First-principles data

Calculations on the aqueous cleavage of the Nb-N bond of NbO(OH)2-NHNbO(OH)2 (a cluster model of the oxidised surface of a nitride of Nb) by water (3 further explicit waters, in pure water, hydrolysis) with ωB97M-V/SMD//B3LYP-D4 (remark: this method missed its lab check; the metal has fewer neighbors than in many solids, so may react far more easily than its film; the metal may hold too few waters; ωB97M-V's barriers on metals are below measured ones; forms with a further bridge, which can be much lower, were left out) yield a gas-phase electronic energy component of the Gibbs free energy of activation at 25 °C of 9.5 kJ/mol, an implicit solvation contribution to the free energy barrier at 25 °C of 29.3 kJ/mol, a ZPE correction to the activation free energy at 25 °C of -8.2 kJ/mol, a thermal enthalpy contribution to the Gibbs free energy of activation at 25 °C of 1.6 kJ/mol and an entropic contribution (−TΔS‡) to the Gibbs free energy of activation at 25 °C of -4.3 kJ/mol.

Calculations on H₂O* → OH* + H* on Ir(211) precovered with 1.6 hfac nm⁻² (1.82 nm² cell, hfac: hexafluoroacetylacetonate) with harmonic transition-state theory on rev-vdW-DF2 (remark: this method missed its lab check on clean surfaces' barriers; any barrier to entering the layer is left out) yield a log10 of the unblocked reaction probability per gas-surface encounter at 300 °C (no blocking by the layer) of -1.0.

Calculations on platinum cluster (n = 5) on a bare TiC(100) substrate (lowest form found, unreacted with the surface) with RPBE (remark: the same calculation in r2SCAN+rVV10 missed its lab check; a larger cell may hold a lower, longer shape) yield a per-atom dissociation energy of the supported cluster into isolated adatoms of 0.54 eV, an energy required to detach a single atom from the cluster onto the bare surface as an isolated adatom of 1.05 eV, an energy per metal atom referenced to the bulk phase of the metal of 0.35 eV, an average energy per atom needed to remove all atoms of the cluster from the surface to vacuum as free atoms of 4.47 eV and an energy required to break up into separate 3- and 2-atom clusters on the surface of 1.16 eV.

With r²SCAN-D4/SMD//B3LYP-D4, we obtain for the reaction of H₃O⁺(aq) with the SiO₂ model cluster Si(OSiH₃)(OH)₂-OSiH₃ that hydrolyzes the Si–O bond (1 further explicit water, etchant at 1 mol/L, associative path) (remark: this method missed its lab check; with so few waters the barrier may be far off) a Gibbs free energy barrier at 25 °C (largest rise from the reactants or any preceding minimum) of 83.3 kJ/mol and a log10 of the Eyring rate constant per bond (s⁻¹) at 25 °C and 1 M etchant of -1.8.

Calculations on Sn on S's site in Ge4SeS3 (P-1) (an ordered alloy, on the 2i site with 3 Ge neighbours at a mean 2.43 Å) with DD-RSH-CAM (remark: a charge may not be stable) yield a photoluminescence linewidth at 300 K for recombination of a valence-band hole with the defect in charge state -1 of 0.27 eV.

With rev-vdW-DF2, we obtain for the band of the bend of OH bonded to two Zn (mixed with the bend of OH bonded to Ga; the higher in wavenumber of 2 such; one mode per cell) at the reacting site before the step O-H* + O-SiH2(NEt2)* → (O)2SiH2* + HNEt2 (earlier: SiH2(NEt2)2 binds at O-H and loses NEt2 as HNEt2) on amorphous InGaZnO4 with 6.9 OH per nm² (1.2 nm² cell) (remark: not checked against measurements; one small patch, and a learned potential made the glass) an IR intensity per cell with the field normal to the surface of 1.2 km/mol.

With DD-PBE0 on HSE06 geometries, we obtain for S on O's site next to S on O's site in β-Ga2O3 (C2/m) (charge +1, spin 1/2, on the O site with 3 Ga at a mean 1.91 Å and the O site with 3 Ga at a mean 1.91 Å, about Ci symmetry, nucleus: O with 3 Ga at 1.84 to 1.95 Å, 3.14 Å from the atom with the most spin, mean of 2 alike) (remark: this charge is never the stable one) an a_iso(¹⁷O) of -7.15 MHz, an A_dip(¹⁷O) (A∥ = A_iso + 2A_dip) of -2.35 MHz, a C_Q(¹⁷O) of 5.34 MHz and an integrated spin magnetization in the atom's Voronoi volume of 0.013 electrons.

Calculations on adsorbed CH₃C(CH)CH₃ splitting into adsorbed CH₃CCH₃ and CH on tetragonal MoSi₂(110) with Mo/Si termination with rev-vdW-DF2 (remark: the barrier may be too low, as DFT didn't follow the whole path) yield a carbon–carbon distance in the transition structure (bond being broken) of 2.15 Å, an absolute value of the transition-state imaginary frequency, frozen slab of 139 cm⁻¹, a q_ads(TS), net Bader charge of -1.66 e and a ZPE difference between transition state and initial state of -0.06 eV.

Calculations on gaseous GeH(OH)3 (name: trihydroxygermane) with binary-encounter-Bethe (BEB) theory on G0W0 levels//ωB97X-D3(BJ) (remark: not checked against measurements) yield an electron-impact total ionization cross section (TICS) at 12 eV of 0.00632 Å², an electron-impact total ionization cross section (TICS) at 15 eV of 0.703 Å², an electron-impact total ionization cross section (TICS) at 20 eV of 2.53 Å², an electron-impact total ionization cross section (TICS) at 30 eV of 5.46 Å², an electron-impact total ionization cross section (TICS) at 50 eV of 8.23 Å² and an electron-impact total ionization cross section (TICS) at 70 eV of 9.09 Å².

With DFT-HSE06, we obtain for the La_Hf–Sn_Hf pair in monoclinic hafnium dioxide (in its lowest form at each charge) (remark: the supercell may bias an open shell's anisotropy; not checked against measurements) a strain derivative of the formation energy in charge state 0 under tensile biaxial strain in the (001) plane of -197 meV/% and a strain coefficient of the formation energy for uniaxial stress along [100], tension positive, charge state q = 0 of -61 meV/%.

Calculations on a surface O atom (bonded to 2 Si, and to Mg of the adsorbate; 0.5 Å below the adsorbate-free surface's top heavy atom) beside intact adsorbed MgCp2 on dried a-SiO₂ slab with a free OH coverage of 1.4 nm⁻² and strained Si exposed at the surface (coverage 0.69 per nm²) with r²SCAN on r²SCAN+rVV10 geometries (remark: one small patch, and a learned potential made the glass; the surface is metastable, as it has a lower form; partly dissociated, with a bond stretched by over 18%; at best metastable, as a reacted form is lower) yield a ground-state QTAIM charge of O of -1.62 e and a final-state Bader charge of O, including the core-hole charge of -0.94 e.

Calculations on SiH₂Cl₂* on bixbyite In₂O₃(111) fluorinated to 10.1 F per nm² (coverage 0.56 per nm², intact) with r²SCAN+rVV10 (remark: one of several forms of this termination; at best metastable, as a reacted form is lower in r2SCAN+rVV10) yield a net QTAIM charge of the adsorbate of 0.14 e and a VL shift upon adsorption of 0.13 eV.

Calculations on a Ga atom (neighbours O at 1.80, 1.86 and 1.94 Å; H at 1.55 Å; nearest metal Ga at 2.84 Å; 1.55 Å from the defect) at interstitial H (charge -1; as H on metal; nearest metals Ga at 1.5 Å, Zn at 2.1 Å, Ga at 2.5 Å, Ga at 2.8 Å and Ga at 2.9 Å) in amorphous Ga-Zn oxide (Ga:Zn = 5:1) with LAK ΔSCF on r²SCAN geometries (remark: not checked against measurements; a learned potential made the glass; usually not the lowest form at this charge; without the cell's charged background, about 0.2 eV higher per unit of positive charge) yield a ΔBE(Ga 2p) relative to the Ga mean in the defect-free film of -0.32 eV.

Calculations on a short-circuited capacitor of wurtzite Al₀.₆₇Sc₀.₃₃N (0001) between a Mo(110) bottom electrode and a W(110) top electrode (8 cation planes thick, ordered alloy with zigzag chains of the rarer cation, bcc Mo and bcc W strained to fit the film, abrupt single-domain model, at the bottom electrode) with LDA on r²SCAN+rVV10 geometries (remark: the same calculation in r2SCAN+rVV10 missed its lab check; includes any change in the interface's bonding) yield a ferroelectric modulation of the electron barrier height (polarisation away from minus towards the electrode) of -0.28 eV.

With r²SCAN with half a core hole, we obtain for an O atom (neighbours Ga at 1.87 Å (which has 4 O), Ga at 1.87 Å (4 O), Ga at 2.07 Å (3 O); 3.14 Å from the defect) at an O vacancy (charge 0; the missing O was bonded to 3 Ga; nearest metals Ga at 1.4 Å, Ga at 1.5 Å, Ga at 2.8 Å, Ga at 3.4 Å and Ga at 3.6 Å) in amorphous Ga-Zn-O with Ga:Zn = 2:1 (1 eV broadening, energy scale calibrated to ZnO's measured peak) (remark: not checked against measurements; a learned potential made the glass; includes a lasting rearrangement of the glass) a X-ray absorption cross section at the single peak of the oxygen K edge of 1.21 Mb.

Calculations on an In atom (neighbours O at 2.05, 2.08, 2.16, 2.22 and 2.22 Å; nearest metal Zn at 2.97 Å; 2.37 Å from the defect) at an O vacancy (charge +2; the missing O was bonded to 1 In and 3 Zn; nearest metals Zn at 2.2 Å, Zn at 2.2 Å, Zn at 2.3 Å, In at 2.4 Å and Zn at 3.0 Å) in amorphous In-Ga-Zn-O (In:Ga:Zn = 1:3:6) with r²SCAN ΔSCF (remark: not checked against measurements; a learned potential made the glass; includes a lasting rearrangement of the glass; without the cell's charged background, about 0.2 eV higher per unit of positive charge) yield a ΔBE(In 3d) relative to the In mean in the defect-free film of 0.16 eV.

Calculations on Fe on Ga's site next to interstitial Be in wurtzite GaN (P63mc) (charge +2, spin 5/2, about Cs symmetry, nucleus: Be with 3 N at 1.66 to 1.67 Å and 6 Ga at 2.26 to 2.61 Å, part of the defect, 3.75 Å from the atom with the most spin) with DFT-HSE06 yield a principal ⁹Be hyperfine coupling smallest in magnitude of -0.82 MHz, a ⁹Be hyperfine tensor principal value intermediate in absolute size of -0.85 MHz and a principal ⁹Be hyperfine coupling largest in magnitude of -1.63 MHz.

With PBEsol on r²SCAN geometries, we obtain for Au_Si in dipalladium silicide (#189) (the lowest of the inequivalent sites, rich limits set by the pure elements or spontaneous vacancies, ignoring other compounds) (remark: not checked against measurements) a solution energy of Au under Pd-rich conditions, relative to bulk Au of -0.02 eV and a solution energy of Au under Si-rich conditions, relative to bulk Au of 2.27 eV.

With DD-r²SCAN, we obtain for Pt on Ga's site in zinc-blende GaP (F-43m) (net spin 0 μB at charge -1 and 1 μB at charge -2) (remark: the spin is unsure; a lower electronic state was found; other motions may carry the capture; the carrier changes its orbital on the way; such barriers missed their lab check, and real ones can be far lower) an E_b (Marcus), hole capture, q = -2 of 1.53 eV.

With harmonic transition-state theory on rev-vdW-DF2, we obtain for H₂ dissociation (H₂* → 2 H*) on Mo(321) with 2.4 preadsorbed acac ligands per nm² (1.67 nm² cell, acac: acetylacetonate) (remark: this method missed its lab check on clean surfaces' barriers) a log10(k_rev/s⁻¹) at 300 °C, per site at unit coverages of 3.7 and a log10 of the unblocked reaction probability per gas-surface encounter at 300 °C (no blocking by the layer) of 0.0.

Calculations on single Y atom on free-standing graphene with a six-atom vacancy (one ring removed) whose 6 edge atoms are each terminated by one F with r²SCAN+rVV10 (remark: this method missed its lab check) yield a penetration transition-state energy vs. free atom of -2.05 eV, a relative energy of the pass-through transition state (zero: Y atom in its bulk) of 2.28 eV and a ΔE_TS for passing through the sheet (ref. adatom on pristine sheet) of -0.30 eV.

Calculations on a Zn atom (bonded to 3 O; to 4 O without the defect; 2.74 Å from the defect) at an O vacancy (charge +2; the missing O was bonded to 1 Ga and 3 Zn; nearest metals Zn at 2.5 Å, Zn at 2.7 Å, Zn at 2.8 Å, Zn at 2.9 Å and Ga at 3.0 Å) in amorphous Ga-Zn-O with Ga:Zn = 1:2 with DFT-r2SCAN (remark: such values missed their lab check; a learned potential made the glass; includes a lasting rearrangement of the glass; the sign means little, as η is near 1) yield a ⁶⁷Zn NQCC (C_Q) of 50.0 MHz and an asymmetry parameter η of the electric field gradient tensor of 0.93.

With DD-r²SCAN, we obtain for the Sc_Zr–Si_Zr pair in monoclinic zirconium oxide (#14) (in its lowest form at each charge) (remark: not checked against measurements) a lowest diagonal component of the elastic dipole tensor in its principal axes, for charge state -1 and a Fermi level at the valence band edge (positive if it swells the crystal) of -8.1 eV, a median eigenvalue of P_ij for q = -1 and E_F = E_v (positive = lattice expansion) of 2.0 eV and a maximum eigenvalue of the elastic dipole tensor P_ij for q = -1 and E_F = E_VBM (positive = expansive) of 8.6 eV.

With ωB97M-V//ωB97X-D3(BJ), we obtain for gaseous Sb(tBu)2 (name: bis(tert-butyl)antimony) (remark: not checked against measurements) an adiabatic EA of 1.15 eV.